Simulation summary

[PET-MAD-S 1.6 (machine-learned potential)] Sn3Si2Ge3 (Cm): cell volume per atom = 26.7 Å3/atom
[WC] NaLiZn3Te4 (P-43m, No. 215): cell volume per atom = 27.1 Å3/atom